## KSrNb2O6 (space group Cmmm), sulfur substitutional on oxygen (site 2 of 2), substituted fraction x = 1/18
hybrid DFT (HSE06) results
substitution energy: 4.16 eV

## Zr2NiP2 (space group P6_3/mmc)
N12 results
remark: doubtful: it includes the strain energy of another functional's geometry
energy of formation: -1.45 eV per atom

## (110)-oriented Ta8Ru surface (space group I4/mmm), d_slab = 20.7 Å
BEEF-vdW results
density of states within about 0.2 eV of the Fermi level: 0.998 states/eV per atom

## (100)-oriented In4AlPAs4 surface (space group I-4m2), d_slab = 8.4 Å
hybrid DFT (HSE06) results
mean distance to the nearest neighbour: 2.545 Å
distance between the film's outermost nuclei: 6.942 Å
shortest distance between two atoms: 2.431 Å

## La5AgZn4, (110) film, about 8 Å thick, with Au for the outermost Ag
SOGGA results
density of states within about 0.2 eV of the Fermi level: 0.951 states/eV per atom

## Y4TeSSe4 (space group Cm)
PBEsol0 results
remark: doubtful: it includes the strain energy of another functional's geometry
energy of mixing from Y2SSe2 and Y2TeSe2 in the C2/m structure: -1.835 meV/atom

## AuO (space group I4_1/a), fluorine substitutional on oxygen, substituted fraction x = 1/16
r²SCAN+D3(BJ)-ATM results
remark: doubtful: it includes the strain energy of another functional's geometry
substitution energy: -0.13 eV

## (110)-oriented Ni8Cu surface (space group I4/mmm), d_slab = 5.2 Å
PBEsol+DMFT results
largest lasting moment of a d shell in the paramagnet: 0.703 μB
largest instantaneous moment of a d shell: 1.034 μB
mass enhancement of the quasiparticles: 5.418

## Na2Li2HfO4 (space group C2/m)
vdW-DF2 results
remark: doubtful: it includes the strain energy of another functional's geometry
energy of formation: -2.65 eV per atom

## (001)-oriented FeTeO3F surface (space group P2_1/c), d_slab = 6.2 Å
hybrid DFT (HSE06) results
remark: not the ground state
ionization potential: 6.42 eV

## barium tungstate (BaWO4) (space group P2_1/m)
TM results
remark: doubtful: it includes the strain energy of another functional's geometry
energy of formation: -2.60 eV per atom
measured: BaWO4 (I41/a): formation enthalpy -407.7 kcal/mol, or -2.947 eV/atom (298 K)

## Ti2Ge (space group P-62m)
DFT (PBEsol) results
density of states within about 0.2 eV of the Fermi level: 0.591 states/eV per atom

## Pt2Cu5Zn (space group Pbam), neutral antisite zinc on the platinum sublattice, cell size N_atoms = 32
DFT (PBEsol) results
density of states within about 0.4 eV of the Fermi level: 0.250 states/eV per atom

## Sn4BiTe5 (space group R-3m), neutral Te vacancy (site 1 of 3), 30-atom cell
DFT (r2SCAN) results
density of states within about 0.4 eV of the Fermi level: 0.260 states/eV per atom

## (100)-oriented Rh4Ni3Ge surface (space group I4/mmm), d_slab = 9.5 Å
PET-OMat-S (machine-learned potential) results
surface energy: 1.94 J/m²

## RbAg3Se2 (space group P-3m1)
vdW-DF results
remark: doubtful: it relaxed to a cell whose proportions differ from the given one's by over 8%
bulk modulus: 17 GPa

## (001)-oriented V2MnPd6 surface (space group C2/m), d_slab = 7.7 Å
LDA (VWN) results
remark: doubtful
net moment: 0.38 μB per atom

## IrS2O8 (space group C2/m), chlorine substitutional on oxygen (site 1 of 3), substituted fraction x = 1/24
r²SCAN50 results
computed gap between filled and empty levels: 4.106 eV
net spin moment of the cell: 2 μB
largest spin moment on one atom: 0.680 μB

## (101)-oriented V3Cr2Ru surface (space group P4/mmm), d_slab = 11.0 Å
DFT (LDA) results
density of states within about 0.2 eV of the Fermi level: 0.947 states/eV per atom

## LiMn3S4F2 (space group P-3m1)
DFT (LDA) results
density of states within about 0.4 eV of the Fermi level: 0.377 states/eV per atom
spin polarisation near the Fermi level: 48.18 %
largest spin moment on one atom: 4.210 μB

## ilmenite-type zinc metastannate, germanium substitutional on zinc, substituted fraction x = 1/8
r²SCAN0 results
computed gap between filled and empty levels: 2.795 eV

## Ga6P2As3Sb (space group Cm), (010) surface, 12.0 Å film
DFT (r2SCAN) results
ionization potential: 5.17 eV

## SrTcO3 (space group C2/m), gallium substitutional on technetium, substituted fraction x = 1/6
hybrid DFT (HSE06) results
lattice constant a: 12.73 Å
lattice constant b: 5.784 Å
lattice constant c: 4.246 Å
mean distance from the doped site to its 5 nearest neighbours: 2.098 Å
change in volume per atom: 1.663 %

## BaCu2InS4 (space group I-42m), Ga substituting for In, 1 in 4
BEEF-vdW results
density of states within about 0.4 eV of the Fermi level: 0.369 states/eV per atom

## Ir8Pd (space group I4/mmm)
PET-MAD-S 1.6 (machine-learned potential) results
remark: without LO-TO splitting
top optical phonon: 192 cm⁻¹

## ZrTi2N3 (space group P-3m1)
DFT (r2SCAN) results
density of states within about 0.4 eV of the Fermi level: 0.378 states/eV per atom

## CsRbBi2S4 (space group C2)
DFT (LDA) results
remark: doubtful
hole mass (harmonic mean over directions): 4.044 m_e

## Pt3Bi2Se2 (space group I213), Pd substituting for Pt, 1 in 12
PET-OMat-S (machine-learned potential) results
substitution energy: -0.13 eV

## (11-20)-oriented PtCoGe surface (space group P3m1), d_slab = 6.1 Å
hybrid DFT (HSE06) results
remark: doubtful: it includes the strain energy of another functional's geometry
surface energy: 0.80 J/m²

## Al5AsSe4 (space group Immm)
DFT (r2SCAN) results
density of states within about 0.4 eV of the Fermi level: 0.319 states/eV per atom
shear modulus (Hill average): 37.24 GPa
Young's modulus (Hill average): 95.30 GPa
Poisson's ratio (Hill average): 0.280
longitudinal speed of sound in a polycrystal: 5.228 km/s
transverse speed of sound in a polycrystal: 2.892 km/s

## (101)-oriented BaAl2Si2 surface (space group I4/mmm), d_slab = 12.0 Å
DFT (PBEsol) results
density of states within about 0.2 eV of the Fermi level: 0.371 states/eV per atom

## PtBr2I2 (space group C2/m), tellurium substitutional on bromine, substituted fraction x = 1/10
PBEsol+SOC results
remark: doubtful: the moment doesn't fit the electron count, so bands are partly filled on this k-mesh
net spin moment of the cell: 0.708 μB
largest spin moment on one atom: 0.278 μB
largest orbital moment on one atom, in size: 0.027 μB